First-principles data

DFT-PBEsol predicts that MoFe2B4 (001) in Immm (6.3 Å slab) has a density of electronic states g(E) within roughly 0.2 eV on either side of the Fermi level of 0.569 states/eV per atom, an electron spin polarization in an energy window around EF of -25.58 % and a largest atomic spin magnetic moment of 1.575 μ_B.
PBEsol+D3 gives InGaSb2 in P3m1 a calculated electronic band gap of 0.00 eV. As measured, Ga0.5In0.5Sb (alloy, F-43m) has a band gap of 0.43 eV.
PBE+D4 predicts that CsCl-type potassium iodide (110) (9.2 Å slab) has an ionisation energy of 4.98 eV. When KI (Fm-3m) is measured, the ionisation energy is 7.3 eV (photoemission threshold).
DFT-PBEsol predicts that TiTaO4 in Cmmm has a magnetic moment of 0.10 μB per atom.
DFT-PBE gives Y2ScGaN4 (11-20) in R3m (8.2 Å slab) an ionisation energy of 3.11 eV.
PBE0 gives the neutral S vacancy (site 2 of 3) in TiSnS3Se in P3m1 (periodic cell with 24 atoms) (remark: doubtful: the cells may differ in a second way, such as a distortion that only some of them made, so their differences needn't come from the stated change) a calculated width of the largest electronic gap close to EF of 1.398 eV and a calculated E_LUMO − E_HOMO of 1.398 eV.
DFT-PBEsol predicts that W4Mo (010) in Fmmm (4.5 Å slab) has an E_surf of 3.36 J/m².
DFT-PBE predicts that Cu substituting for Ni in YNi2Si2 in I4/mmm (doped with 10% copper) has a density of electronic states g(E) within roughly 0.4 eV on either side of the Fermi level of 0.567 states/eV per atom.
DFT-PBE gives a neutral Cr antisite on the Nb site in NbCrN in P4/nmm (periodic cell with 24 atoms) a density of electronic states g(E) within roughly 0.4 eV on either side of the Fermi level of 0.469 states/eV per atom, an electron spin polarization in an energy window around EF of 11.49 %, a net spin magnetisation per cell of 1.85 μ_B and a largest atomic spin magnetic moment of 2.083 μ_B.
DFT (r2SCAN) gives a neutral Ti vacancy in TiFe in Pm-3m (32-atom cell, Ti-rich) (remark: doubtful: it includes the strain energy of another functional's geometry) an E_form of 4.46 eV.
DFT-PBE gives iron in Fm-3m (remark: doubtful) a density of electronic states g(E) within roughly 0.2 eV on either side of the Fermi level of 1.611 states/eV per atom and a mean Fermi velocity ⟨vF⟩ of 3.764 10⁵ m/s.
DFT-PBE predicts that the neutral Al vacancy (next to 4 As) in Al4PAs3 in Pmm2 (referenced to the elemental phases, 32 atoms per supercell, biaxial ε∥ = -2.4% in (001)) (remark: doubtful: it includes the strain energy of another functional's geometry) has an E_form of 3.46 eV.